Calculated properties

DFT-PBEsol run on Zr3TiBi2Sb2 (No. 156) (remark: without LO-TO splitting) finished: ω_max(Γ) = 246 cm-1